CaBiO3 [P21/c], (010) surface, ending in O over O and CaO
functional: r2SCAN
surface energy: 0.76 J m⁻²

Cu₂MgO₄ [I4₁/a, tetragonal], native O interstitial (Oᵢ), in equilibrium with the phases into which the crystal would decompose
functional: r2SCAN with HSE06 band edges
formation energy in the +2 charge state with the Fermi level at the valence band maximum: 0.44 eV
formation energy in the +1 charge state with the Fermi level at the valence band maximum: 1.12 eV
formation energy in the 0 charge state with the Fermi level at the valence band maximum: 2.13 eV

Ag₂CdGa₂S₈Zn₃ [P1, triclinic], Cd vacancy (VCd)
functional: r2SCAN with HSE06 band edges
remark: further charges may be stable
number of singly occupied orbitals in the +2 charge state: 0.00
number of singly occupied orbitals in the -1 charge state: 1
number of singly occupied orbitals in the -2 charge state: 0.00

ZnCrFeO₄ [Fd3̄m, cubic], disordered solid solution
functional: r2SCAN+U
mixing enthalpy ΔH_mix: 4.2 meV per atom
regular solution parameter Ω: 0.059 eV per shared site
net spin magnetic moment per atom: 0.00 Bohr magnetons per atom
mass density: 5.33 g/cm³
deviation from Vegard's law, (V − V_Vegard)/V_Vegard: 0.1 %

monoclinic HfO₂, Sr–Zr defect pair (SrHf–ZrHf)
functional: PBE0
remark: the host may rearrange around Sr_Hf–Zr_Hf(+2); the host may rearrange around Sr_Hf(+2)
binding energy for Sr_Hf•• + Zr_Hf× → (Sr_Hf–Zr_Hf)•• (positive = bound): -0.43 eV

DyKS₂ [R3̄m, rhombohedral], K vacancy (VK), in the growth that favours it most
functional: r2SCAN+rVV10 with HSE06 band edges
E_form (EF at midgap): 0.16 eV

Mo₃V₂W₂(001) surface [C2/m, monoclinic], a half layer of Mo termination above V
functional: r2SCAN
surface energy: 3.59 J m⁻²

Sc2S3 [C2/m], interstitial Sc
functional: r2SCAN with HSE06 band edges
triple donor level (2+/3+) above Ev: 1.78 eV
triple donor level (2+/3+) below Ec: 0.14 eV
double donor level (+/2+) above Ev: 1.86 eV
double donor level (+/2+) below Ec: 0.06 eV
donor level (0/+) above Ev: 1.90 eV
donor ionization energy (0/+): 0.01 eV

O₃RuSr(201̄) surface [Cm, monoclinic], Sr termination above O, from the bulk band edges
functional: HSE06
E_vac − E_CBM: 1.95 eV

N₂SiSr [P2₁/c, monoclinic], native N interstitial (Nᵢ)
functional: r2SCAN with HSE06 band edges
donor level (0/+) above Ev: 0.74 eV
donor ionization energy (0/+): 3.34 eV
acceptor ionization energy (-/0): 1.87 eV
acceptor level (-/0) below Ec: 2.20 eV
transition level (3-/-) above Ev: 3.42 eV
transition level (3-/-) below Ec: 0.65 eV

AsFS [P2₁/m, monoclinic], antisite As on the S sublattice (AsS)
functional: r2SCAN+rVV10 with HSE06 band edges
full width at half maximum of the emission band at 300 K for electron capture at charge 0: 0.36 eV

L12 Fe₃Ga [Pm3̄m, cubic], Cr at infinite dilution
functional: r2SCAN
remark: it replaces Fe; with a chemical potential of -0.14 eV for the replaced atom
solution energy relative to the elemental solute: 0.86 eV

Ag2SnTeSe2 [Cmc21], Al on Sn's site, in the growth that favours it most
functional: r2SCAN+rVV10 with HSE06 band edges
formation energy in the 0 charge state with the Fermi level at the valence band maximum: 0.76 eV
formation energy in the -1 charge state with the Fermi level at the valence band maximum: 0.83 eV

Ba2In3Sn [Cm], (100) surface, ending in half a plane of Ba over In
functional: r2SCAN
vacuum work function: 2.94 eV

AgMg₂Sr(100) surface [Cmcm, orthorhombic], AgMg2Sr termination above AgMg2Sr
functional: r2SCAN
vacuum work function: 3.14 eV

wurtzite GaN [P6₃mc, hexagonal], S–vacancy defect pair (SN–VGa)
functional: HSE06
remark: S_N–v_Ga can rearrange into a lower defect
binding energy for Fermi level at the valence band maximum (positive = bound): 1.27 eV
binding energy for Fermi level in the middle of the gap (positive = bound): 2.38 eV
binding energy for Fermi level at the conduction band minimum (positive = bound): 2.94 eV
binding energy for neutral pair from neutral constituents (positive = bound): 4.06 eV